Computed values

formula  symmetry  functional  result
Pb3(BO3)2  C2/m  r²SCAN+rVV10  average Bader charge of Pb 1.40 e; average Bader charge of B 2.39 e; average Bader charge of O -1.50 e
La3CoGa5  P-62m  r2SCAN  average Bader charge of La 1.29 e; average Bader charge of Co -0.65 e; average Bader charge of Ga -0.65 e
MgTa2Pd9  P4/mmm  r2SCAN  average Bader charge of Mg 1.60 e; average Bader charge of Ta 1.62 e; average Bader charge of Pd -0.54 e
Cs2Rb3IO6  C2/m  r2SCAN  average Bader charge of Cs 0.83 e; average Bader charge of Rb 0.84 e; average Bader charge of I 3.51 e; average Bader charge of O -1.28 e
BaB4Se7  Pmn21  r2SCAN  average Bader charge of Ba 1.50 e; average Bader charge of B 0.80 e; average Bader charge of Se -0.67 e
Ba2Ga5Ge  Cmcm  r2SCAN  average Bader charge of Ba 1.22 e; average Bader charge of Ga -0.30 e; average Bader charge of Ge -0.96 e
CoPt  C2/m  r2SCAN  average Bader charge of Co 0.50 e; average Bader charge of Pt -0.50 e
C6H9ClN4O5  P-1  r²SCAN+rVV10  average Bader charge of C 0.33 e; average Bader charge of H 0.39 e; average Bader charge of O -1.09 e; average Bader charge of N -0.84 e; average Bader charge of Cl 3.32 e
Ba2SrGa2  Immm  r2SCAN  average Bader charge of Ba 0.99 e; average Bader charge of Sr 1.13 e; average Bader charge of Ga -1.56 e
BaRh2SnP  I4mm  r2SCAN  average Bader charge of Ba 1.29 e; average Bader charge of Rh -0.42 e; average Bader charge of Sn -0.03 e; average Bader charge of P -0.43 e
SrCaAu2P2  P-3m1  r2SCAN  average Bader charge of Sr 1.47 e; average Bader charge of Ca 1.48 e; average Bader charge of Au -0.65 e; average Bader charge of P -0.83 e
Pd5PtCu2  Pbam  r2SCAN  average Bader charge of Pd -0.07 e; average Bader charge of Pt -0.33 e; average Bader charge of Cu 0.35 e
CoGaGe  Pnma  r2SCAN  average Bader charge of Co -0.32 e; average Bader charge of Ga 0.41 e; average Bader charge of Ge -0.08 e
Ca2Ge(PO4)2·2H2O  P-1  r2SCAN  average Bader charge of Ca 1.67 e; average Bader charge of Ge 1.45 e; average Bader charge of H 0.64 e; average Bader charge of P 3.85 e; average Bader charge of O -1.51 e
NaTcH2Cl8  C2/m  r²SCAN+rVV10  average Bader charge of Na 0.89 e; average Bader charge of Tc 1.82 e; average Bader charge of H 0.36 e; average Bader charge of Cl -0.43 e
YCuGa2  Cmcm  r2SCAN  average Bader charge of Y 1.60 e; average Bader charge of Cu -0.62 e; average Bader charge of Ga -0.49 e
Sc4Ru2ZnGa  R-3m  r2SCAN  average Bader charge of Sc 1.49 e; average Bader charge of Ru -1.94 e; average Bader charge of Zn -0.92 e; average Bader charge of Ga -1.16 e
LiZrPtAl  F-43m  r2SCAN  average Bader charge of Li 0.83 e; average Bader charge of Zr 1.55 e; average Bader charge of Pt -3.55 e; average Bader charge of Al 1.17 e
Ni10Ga6B  P-31m  r2SCAN  average Bader charge of Ni -0.15 e; average Bader charge of Ga 0.28 e; average Bader charge of B -0.21 e
Ca2LaRh  Cmcm  r2SCAN  average Bader charge of Ca 1.06 e; average Bader charge of La 0.35 e; average Bader charge of Rh -2.47 e
VOF (vanadium(III) oxyfluoride)  C2  r²SCAN+U  average Bader charge of V 2.00 e; average Bader charge of O -1.22 e; average Bader charge of F -0.78 e
Ba2CuPO  P21/m  r2SCAN  average Bader charge of Ba 1.38 e; average Bader charge of Cu 0.11 e; average Bader charge of P -1.46 e; average Bader charge of O -1.40 e
Cr2Ti3Sn(PO4)6  P1  r²SCAN+U  average Bader charge of Cr 1.58 e; average Bader charge of Ti 2.28 e; average Bader charge of Sn 2.74 e; average Bader charge of P 3.91 e; average Bader charge of O -1.51 e
Ba4AuO  I41/a  r2SCAN  average Bader charge of Ba 0.84 e; average Bader charge of Au -1.85 e; average Bader charge of O -1.51 e
TlBa2Cr2F11  I4/mmm  r²SCAN+U  average Bader charge of Tl 0.94 e; average Bader charge of Ba 1.74 e; average Bader charge of Cr 2.04 e; average Bader charge of F -0.77 e
Sc4CBi2  I4/mmm  r2SCAN  average Bader charge of Sc 1.49 e; average Bader charge of C -2.36 e; average Bader charge of Bi -1.81 e
MgMo2O2(PO4)2  P-1  r²SCAN+U  average Bader charge of Mg 1.77 e; average Bader charge of Mo 2.42 e; average Bader charge of P 3.90 e; average Bader charge of O -1.44 e
ZrMn2CP  Cmcm  r2SCAN  average Bader charge of Zr 1.90 e; average Bader charge of Mn 0.58 e; average Bader charge of C -1.76 e; average Bader charge of P -1.32 e
Ba2InGa  Amm2  r2SCAN  average Bader charge of Ba 1.09 e; average Bader charge of In -1.10 e; average Bader charge of Ga -1.08 e
Ca2Au3Sb  Fmmm  r2SCAN  average Bader charge of Ca 1.47 e; average Bader charge of Au -0.81 e; average Bader charge of Sb -0.51 e
Ba5Bi2AsO  Cmc21  r²SCAN+rVV10  average Bader charge of Ba 1.30 e; average Bader charge of Bi -1.62 e; average Bader charge of As -1.81 e; average Bader charge of O -1.44 e
Tl2NiCl8  C2/m  r²SCAN+U+rVV10  average Bader charge of Tl 1.38 e; average Bader charge of Ni 1.17 e; average Bader charge of Cl -0.49 e